{"compound": "GeSnC", "space_group": "P2/c", "method": "BEEF-vdW", "remark": "doubtful: it includes the strain energy of another functional's geometry", "configurational energy (I41md ordering taken as zero) [meV atom⁻¹]": -103.2}
{"compound": "IrAlO4", "space_group": "Pmmm", "system": "ordered Pmmm structure with 0% unlike-atom pairs", "method": "HSE", "remark": "doubtful: it includes the strain energy of another functional's geometry", "configurational energy (I41md ordering taken as zero) [meV atom⁻¹]": 120.9}